With PBEsol on HSE06 geometries, we obtain for the Mn–vacancy complex (Mn_Ga–V_Ga) in GaN (charge +2, spin 5/2, about Cs symmetry, nucleus: Ga with 4 N at 1.93 to 1.95 Å, 6.11 Å from the atom with the most spin, mean of 2 alike) (remark: a state with opposed spins is lower; the ground state is unsure; not a gapped ground state in this method; the isotropic part lacks core polarization) an isotropic hyperfine parameter a(⁶⁹Ga) of -17.8 MHz and a b(⁶⁹Ga) (axial hf term, A∥ = a + 2b) of -0.38 MHz. With r2SCAN on HSE06 geometries, we obtain for the Zr–O complex (Zr_Ga–O_i) in monoclinic Ga2O3 (charge 0, spin 1/2, on the Ga site with 6 O at a mean 2.00 Å, about C1 symmetry, nucleus: Ga with 5 O at 1.86 to 2.00 Å, 2.0 Å from the atom with the most spin) (remark: this charge is never the stable one; the isotropic part lacks core polarization; in a test radical the isotropic part was over 25% off the all-electron value) an isotropic hyperfine parameter a(⁶⁹Ga) of -83.5 MHz and a b(⁶⁹Ga) (axial hf term, A∥ = a + 2b) of -1.98 MHz. Calculations on the Si–Si complex (Si_Ga–Si_Ga) in GaP (charge +1, spin 1/2, about C2v symmetry, nucleus: Ga with 4 P at 2.35 to 2.37 Å, 7.66 Å from the atom with the most spin, mean of 2 alike) with PBEsol on HSE06 geometries (remark: rough, as it's sensitive to the k-mesh; the isotropic part lacks core polarization) yield an isotropic hyperfine parameter a(⁶⁹Ga) of 95.0 MHz and a b(⁶⁹Ga) (axial hf term, A∥ = a + 2b) of 2.55 MHz. Calculations on the Si–vacancy complex (Si_Ga–V_As) in GaAs (charge +1, spin 1/2, about Cs symmetry, nucleus: Ga with 4 As at 2.44 to 2.49 Å, 4.04 Å from the atom with the most spin) with r2SCAN on HSE06 geometries (remark: this charge is never the stable one; the isotropic part lacks core polarization; in a test radical the isotropic part was over 25% off the all-electron value) yield an isotropic hyperfine parameter a(⁶⁹Ga) of 65.7 MHz and a b(⁶⁹Ga) (axial hf term, A∥ = a + 2b) of 8.05 MHz. Calculations on the Ga–Si complex (Ga_Hf–Si_Hf) in ordered Hf0.5Zr0.5O2 (space group No. 7) (polar orthorhombic phase, Hf and Zr in alternate (001) planes, charge 0, spin 1/2, about C1 symmetry, nucleus: Ga with 4 O at 1.89 to 1.96 Å, part of the defect, 2.89 Å from the atom with the most spin) with PBEsol on HSE06 geometries (remark: a lower, rearranged state exists; the isotropic part lacks core polarization) yield an isotropic hyperfine parameter a(⁶⁹Ga) of -6.34 MHz and a b(⁶⁹Ga) (axial hf term, A∥ = a + 2b) of 0.39 MHz. Calculations on the Ga–Cu complex (Ga_Al–Cu_i) in α-Al2O3 (charge 0, spin 1/2, about C3 symmetry, nucleus: Ga with 3 O at 1.91 to 1.92 Å and 1 Cu at 2.10 Å, part of the defect and with the most spin) with PBEsol on HSE06 geometries (remark: this charge is never the stable one; the isotropic part lacks core polarization) yield an isotropic hyperfine parameter a(⁶⁹Ga) of 5090 MHz and a b(⁶⁹Ga) (axial hf term, A∥ = a + 2b) of 39.0 MHz.